ordered Mg2In2.5Ga0.5, (001) thin film, thickness: approx. 14 Å, indexing: ordered cell, substitution: Al for outermost In by HISS => calculated band-gap energy 0.00 eV
Ca3Cu7Mg2 (space group No. 166) by DFT (PBEsol) => C33 119.8 GPa, C44 23.78 GPa, maximum zone-centre vibrational frequency of the computational cell 281.8 cm-1, Poisson's ratio νH in the Hill approximation 0.341, longitudinal wave velocity of the polycrystalline aggregate 4.472 km/s, S-wave velocity of the polycrystalline material 2.195 km/s
Ga8Se3S5 (space group P1), neutral Ga vacancy (site 3 of 8), 32-atom cell, from the pure elements by PBEsol+D3 (remark: doubtful: it includes the strain energy of another functional's geometry) => defect formation energy 2.56 eV
S2TeZn3 (space group No. 36) by HSE06 hybrid DFT => enthalpy of formation -0.80 eV per atom
Ag2S (100) (space group No. 19), 8.8 Å slab by HSE06 hybrid DFT => E_vac − E_VBM 6.04 eV
MgCd5Te6 (space group Cm), (010) surface, 13.7 Å film by HSE06 hybrid DFT => surface energy per unit area 0.24 J m⁻²
BiPTe3 (space group C2/m) by HSE06+D3(BJ) (remark: doubtful: it includes the strain energy of another functional's geometry) => enthalpy of formation 0.03 eV per atom
L12-ordered CrPt3, Cd_Pt defect, 1 out of 24 by r2SCAN meta-GGA => energy of substitution 0.10 eV
Co4NbPt (space group No. 216), neutral V_Pt defect, periodic cell with 24 atoms by HSE06 hybrid DFT => mean density of states in a window of roughly ±0.4 eV centred on EF 0.432 states/eV per atom, spin polarization near EF -33.99 %, total magnetic moment per cell 25.88 Bohr magnetons, maximum atom-resolved spin moment 2.060 Bohr magnetons
Al2CuTi (space group No. 166), Ni_Cu defect (next to 6 Cu and 6 Ti), 1 out of 8 by DFT (PBEsol) => energy of substitution -0.48 eV
MgN2Zr (space group No. 62) by DFT-LDA (remark: doubtful: it includes the strain energy of another functional's geometry) => enthalpy of formation -1.65 eV per atom
Al3Cu3Ni2 (space group No. 189), In_Al defect, 1 out of 9 by BEEF-vdW => mean density of states in a window of roughly ±0.4 eV centred on EF 0.305 states/eV per atom
Hf3S2Se10Zr3 (space group No. 8) by rev-vdW-DF2 (remark: doubtful) => average electron effective mass 0.43 mₑ
ordered AuBr0.5I0.5 (space group No. 101), isolated sheet, 1-layer-thick film by DFT-LDA (remark: doubtful) => EA 3.26 eV
monoclinic InNbO4, Tl_In defect, 1 out of 4 by rev-vdW-DF2 (remark: doubtful: it includes the strain energy of another functional's geometry) => energy of substitution 2.55 eV
AlBaGe (space group No. 194), neutral Ge_Al defect, pure-element reservoirs, 48-atom supercell by r2SCAN meta-GGA => defect formation energy -0.02 eV
ordered Mg0.875Zn0.125 (space group No. 187), neutral Zn_Mg defect (site 1 of 3), periodic cell with 48 atoms by DFT (PBEsol) (remark: doubtful) => mean density of states in a window of roughly ±0.4 eV centred on EF 0.337 states/eV per atom
PbS6Ta3 (space group No. 193), Nb_Ta defect (site 1 of 2), 1 out of 12 by MACE-MPA-0 (machine-learned potential) => energy of substitution -0.01 eV
TbPd2Ge2 (space group I4/mmm), (100) surface, 8.4 Å film by r2SCAN meta-GGA => mean density of states in a window of roughly ±0.2 eV centred on EF 0.896 states/eV per atom, spin polarization near EF -40.73 %, maximum atom-resolved spin moment 5.953 Bohr magnetons
CGe3Sn2 (space group No. 8), neutral C_i defect, pure-element reservoirs, 30-atom supercell by SOGGA (remark: doubtful: it includes the strain energy of another functional's geometry) => defect formation energy 1.37 eV
PdAg2F5 (space group P-1), neutral Ag vacancy, 32-atom cell by HSE06 hybrid DFT => calculated gap between the highest occupied and lowest unoccupied levels 0.000 eV
AsFO (space group No. 4), neutral H_i defect, pure-element reservoirs, 36-atom supercell by r2SCAN+D3(BJ) (remark: doubtful: it includes the strain energy of another functional's geometry) => defect formation energy 1.05 eV
AlCo2Cu2 (001) (space group No. 139), 21.3 Å slab by DFT (PBEsol) => magnetic moment per atom 0.27 Bohr magnetons per atom
ordered Ta0.5Nb0.5Cr2 (space group No. 119) by r2SCAN meta-GGA => mean density of states in a window of roughly ±0.4 eV centred on EF 0.995 states/eV per atom, E_mix (ref. TaCr2 and NbCr2, both Fd-3m) -0.043 meV atom⁻¹